DFT results

At the HISS level, silicon-site nickel in 3C-CSi [F-43m, cubic] (total spin moment of 1 μB in the +1 charge state and 2 μB in the 0 charge state) (remark: this method missed its lab check) shows a transition level above valence band (+1/0) of 0.56 eV and a transition level below conduction band (+1/0) of 2.19 eV.
According to DFT-HSE06, boron-site lanthanum in BN [F-43m, cubic] (remark: not converged with the cell's size; less sure for a partly filled d or f shell; a charge may not be stable; the host's gap may be too narrow) has a transition level above valence band (+2/+1) of 0.20 eV and a transition level below conduction band (+2/+1) of 5.59 eV.
At the DD-r2SCAN level, an indium vacancy in zinc blende InP [F-43m, cubic] (most stable configuration of each charge state) shows a transition level above valence band (-2/-3) of 0.97 eV, a pressure coefficient of the transition level's height above the valence band (-2/-3) of -20 meV/GPa and a pressure coefficient of the transition level's depth below the conduction band (-2/-3) of 108 meV/GPa.
At the G0W0 from r2SCAN + r2SCAN+rVV10 relaxation energies level, interstitial Ni in 2H-MoS2 [P63/mmc] (remark: a lower state may be missing; less sure for a partly filled d or f shell; not converged with the cell's size; not checked against measurements) shows a transition level above valence band (+1/0) of 0.04 eV.
According to DD-PBE0 on r2SCAN geometries, an interstitial Sn in organosilicate glass (SiCOH) with CH2 making up a quarter of the inter-silicon bridges (mean over the most stable site of each cell) (remark: not checked against measurements; the glass is a bond-switching model) has a transition level above valence band (+2/+1) of 3.12 eV and a transition level above valence band (+1/0) of 4.01 eV.
At the DFT-r2SCAN level, a zinc vacancy in sphalerite (SZn) (most stable configuration of each charge state) (remark: not checked against measurements) shows a transition level above valence band (0/-2) of 0.38 eV, a pressure coefficient of the transition level's height above the valence band (0/-2) of -30 meV/GPa and a pressure coefficient of the transition level's depth below the conduction band (0/-2) of 88 meV/GPa.
At the DFT-HSE06 level, a zinc interstitial defect in 2H-Se2W (remark: a lower state may be missing; this method missed its lab check) shows a transition level above valence band (+2/+1) of 0.51 eV, a transition level below conduction band (+2/+1) of 1.01 eV, a transition level above valence band (+1/0) of 0.86 eV and a transition level below conduction band (+1/0) of 0.65 eV.
At the DFT-r2SCAN level, O interstitial in amorphous In-Ga-O (In:Ga = 3:1) (where, in charge state 0, a peroxide bond joins an O lying 2.04 Å from Ga and 2.14 Å from In to an O lying 2.16, 2.32 and 2.40 Å from three In atoms) (remark: a learned potential made the glass; not checked against measurements, and a related check on crystals missed; one site in one model) shows a transition level above valence band (0/-2) of 0.94 eV.
According to r2SCAN with HSE06 band edges, a chlorine interstitial defect in wurtzite BeO (remark: a lower state may be missing; the guest may have taken a host atom's site; a charge may not be stable; an unsure finite-size correction; the carriers may be the host's own; the host's gap may be too narrow; the carriers probably lie mostly on the host's atoms) has a transition level above valence band (+2/+1) of 0.06 eV and a transition level below conduction band (+2/+1) of 9.51 eV.
According to DD-RSH-CAM, a silicon interstitial defect in cubic O3Sc2 [Ia-3, cubic] (remark: a lower state may be missing; the host's gap may be too wide; this method missed its lab check) has a transition level above valence band (+4/+2) of 4.79 eV, a transition level below conduction band (+4/+2) of 2.48 eV, a transition level above valence band (+2/0) of 5.46 eV, a transition level below conduction band (+2/0) of 1.82 eV, a transition level above valence band (0/-2) of 6.00 eV and a transition level below conduction band (0/-2) of 1.28 eV.
At the DFT-HSE06 level, Cl on O's site in α-TeO2 [P41212] (remark: the host's gap may be too narrow; this method missed its lab check) shows a transition level above valence band (+1/-1) of 2.97 eV and a transition level below conduction band (+1/-1) of 1.23 eV.
At the r2SCAN+rVV10 + spin-orbit coupling level, NH on P's site in free-standing monolayer phosphorene (remark: such values missed their lab check) shows a transition level above valence band (+1/0) of -0.30 eV, a transition level below conduction band (+1/0) of 1.33 eV, a transition level relative to the vacuum level (+1/0) of -5.50 eV, a transition level above valence band (0/-1) of 0.78 eV, a transition level below conduction band (0/-1) of 0.25 eV and a transition level relative to the vacuum level (0/-1) of -4.42 eV.
According to dielectric-dependent range-separated hybrid r2SCAN, 1T-ZrS2 (monolayer, free-standing), defect: Zr adatom (remark: such values missed their lab check) has a transition level above valence band (0/-1) of 2.13 eV, a transition level below conduction band (0/-1) of 0.72 eV, a transition level relative to the vacuum level (0/-1) of -5.37 eV, a transition level above valence band (-1/-2) of 2.48 eV, a transition level below conduction band (-1/-2) of 0.38 eV and a transition level relative to the vacuum level (-1/-2) of -5.03 eV.
According to rev-vdW-DF2, substitutional Se on the Mo site of freestanding single-layer Janus MoSSe (2H phase) (remark: such values missed their lab check) has a transition level above valence band (-1/-2) of 2.14 eV, a transition level below conduction band (-1/-2) of -0.53 eV and a transition level relative to the vacuum level (-1/-2) of -3.72 eV.
At the DD-r2SCAN level, N on Si's site next to a vacancy of Si in diamond cubic Si [Fd-3m] (net spin 0 μB at charge +1 and 1 μB at charge 0) shows a transition level above valence band (+1/0) of 0.18 eV and a transition level below conduction band (+1/0) of 0.97 eV.
At the HISS level, a molybdenum interstitial defect in monoclinic HfO2 [P21/c, monoclinic] (total spin moment of 1 μB in the +3 charge state and 2 μB in the +2 charge state, with a metastable structure in the +3 charge state) (remark: this method missed its lab check) shows a transition level above valence band (+3/+2) of 3.08 eV and a transition level below conduction band (+3/+2) of 3.49 eV.
According to r2SCAN with HSE06 band edges, a phosphorus interstitial defect in O3W [P21/c, monoclinic] (remark: a lower state may be missing; a charge may not be stable; an unsure finite-size correction; the host's gap is unsure) has a transition level above valence band (+5/+3) of 2.53 eV and a transition level below conduction band (+5/+3) of 0.57 eV.
At the DFT-HSE06 level, a fluorine interstitial defect in HfO4Zr [P-1, triclinic] (chemically ordered alloy) (remark: a lower state may be missing; the guest may have taken a host atom's site; the host's gap may be too narrow; this method missed its lab check) shows a transition level above valence band (+1/-1) of 1.93 eV and a transition level below conduction band (+1/-1) of 3.52 eV.
At the HSE06 on r2SCAN geometries level, an isolated Cu atom dissolved in low-density a-SiO2 (mean over the most stable site of each cell) (remark: not checked against measurements; the glass is a bond-switching model) shows a transition level above valence band (+2/+1) of 0.84 eV and a transition level above valence band (+1/-1) of 5.37 eV.
According to rev-vdW-DF2, an adatom of P on free-standing monolayer 2H-MoTe2 (remark: such values missed their lab check) has a transition level above valence band (0/-1) of 0.90 eV, a transition level below conduction band (0/-1) of 0.21 eV and a transition level relative to the vacuum level (0/-1) of -4.18 eV.
At the r2SCAN with HSE06 band edges level, oxygen-site sulfur in beta-Ga2O3 (4i site, CN = 3 (Ga), mean d = 1.91 Å) (remark: an unsure finite-size correction; the host's gap may be too narrow) shows a transition level above valence band (+6/+2) of 1.22 eV and a transition level below conduction band (+6/+2) of 2.98 eV.
According to HISS, interstitial H in beta-Si3N4 [P63/m] (net spin 1 μB at charge 0 and 0 μB at charge -1, in a metastable form at charge 0) (remark: one charge is never the lowest (negative U); this method missed its lab check) has a transition level above valence band (0/-1) of 2.39 eV and a transition level below conduction band (0/-1) of 4.23 eV.
At the DFT-r2SCAN level, aluminum-site hafnium in sapphire (Al2O3) (total spin moment of 1 μB in the 0 charge state and 0 μB in the -1 charge state) (remark: this method missed its lab check) shows a transition level above valence band (0/-1) of 6.69 eV and a transition level below conduction band (0/-1) of 0.46 eV.
According to DD-RSH-CAM, B on F's site in CaF2 [Fm-3m] (remark: a charge may not be stable; the host's gap may be too wide) has a transition level above valence band (+2/+1) of 9.41 eV, a transition level below conduction band (+2/+1) of 3.93 eV, a transition level above valence band (+1/0) of 9.42 eV and a transition level below conduction band (+1/0) of 3.93 eV.
According to DFT-HSE06, chlorine substituting for selenium in a free-standing black-phosphorus-like puckered SnSe monolayer (remark: depends on the cell's size; the same atoms are lower as another defect; one charge is never the lowest in HSE06 (negative U); such values missed their lab check) has a transition level above valence band (0/-1) of 1.08 eV, a transition level below conduction band (0/-1) of 0.52 eV and a transition level relative to the vacuum level (0/-1) of -3.70 eV.
At the DFT-r2SCAN level, O_i in a-In-Ga-Zn-O (In:Ga:Zn = 2:3:1) (site optimized at q = 0 to a peroxide unit, with In neighbors 2.16 and 2.26 Å from one O and 2.16 and 2.24 Å from the other) (remark: a learned potential made the glass; not checked against measurements, and a related check on crystals missed; one site in one model) shows a transition level above valence band (0/-2) of 0.41 eV.
According to DFT-r2SCAN, interstitial Ge in zinc-blende SiGe [F-43m] (an ordered alloy, net spin 0 μB at charge +2 and 1 μB at charge +1) (remark: one charge is never the lowest (negative U); this method missed its lab check) has a transition level above valence band (+2/+1) of 0.54 eV and a transition level below conduction band (+2/+1) of 0.23 eV.
According to DFT-HSE06, N_Se in free-standing monolayer GaSe (remark: the defect holds the carrier little better than the perfect sheet does; such values missed their lab check) has a transition level above valence band (+1/0) of -0.14 eV, a transition level below conduction band (+1/0) of 2.99 eV and a transition level relative to the vacuum level (+1/0) of -6.45 eV.
According to G0W0 from r2SCAN + r2SCAN relaxation energies, As on Zn's site in wurtzite ZnO [P63mc] (remark: an unsure finite-size correction; the host's gap may be too narrow; not converged with the cell's size; not checked against measurements) has a transition level above valence band (+3/+1) of 1.93 eV.
At the DFT-r2SCAN level, one N atom replacing one O atom in amorphous In-Ga-Zn oxide (In:Ga:Zn atomic ratio 3:2:1) (at an O position whose bonds measured 1.85 and 1.88 Å to Ga and 2.20 Å to In before the defect was introduced) (remark: a learned potential made the glass; not checked against measurements, and a related check on crystals missed; one site in one model) shows a transition level above valence band (+1/-1) of 0.87 eV.
At the DD-RSH-CAM level, a tungsten interstitial defect in cubic O3Y2 (remark: a lower state may be missing; spin-orbit coupling matters here, and is left out; less sure for a partly filled d or f shell; a charge may not be stable; the host's gap may be too wide; this method missed its lab check) shows a transition level above valence band (+5/+4) of 2.50 eV, a transition level below conduction band (+5/+4) of 4.58 eV, a transition level above valence band (+3/+2) of 4.45 eV, a transition level below conduction band (+3/+2) of 2.63 eV, a transition level above valence band (+2/+1) of 4.67 eV and a transition level below conduction band (+2/+1) of 2.41 eV.
At the DFT-HSE06 level, gallium-site molybdenum in wurtzite GaN [P63mc, hexagonal] (remark: less sure for a partly filled d or f shell; the host's gap may be too narrow) shows a transition level above valence band (+3/+2) of 0.86 eV, a transition level below conduction band (+3/+2) of 2.36 eV, a transition level above valence band (+2/+1) of 1.26 eV and a transition level below conduction band (+2/+1) of 1.95 eV.